Within SCAN+rVV10, tungsten trioxide (space group #113) ((001)-plane biaxial strain: +0.75%) is found to have an energy relative to the unstrained cell of 0.373 meV/atom and a mean in-plane stress, positive in tension of 1.132 GPa. Within r2SCAN meta-GGA, RbNaMgO2 (space group #15) ((001)-plane biaxial strain: +1.5%) is found to have a lowest optical phonon at the zone centre (negative if imaginary) of 57.24 cm⁻¹, a mean electronic relative permittivity of 2.829 and a long-wavelength refractive index (mean over directions) of 1.682. Within r2SCAN meta-GGA, Sr3Al2As4 (space group #15) ((100)-plane biaxial strain: +0.75%) is found to have a volume of 27.3 Å³ per atom. Within PET-MAD-S 1.6 (machine-learned potential), V6N (space group #162) is found to have a volume of 12.4 Å³ per atom. BiSbO3 (space group #33) was studied in SevenNet-0 (machine-learned potential), where its volume equals 18.4 Å³ per atom. CaNi2PdZn2 (space group #164) was studied in MACE-MPA-0 (machine-learned potential), where its lowest optical phonon at the zone centre (negative if imaginary) equals 84.08 cm⁻¹. GaAl2BN4 (space group #82) (pressure: 6 GPa) was studied in DFT (PBEsol), where its calculated smallest direct gap equals 2.994 eV. Within r2SCAN meta-GGA, FrKBr2 (space group #166) is found to have a hole mass (harmonic mean over directions) of 1.421 m_e.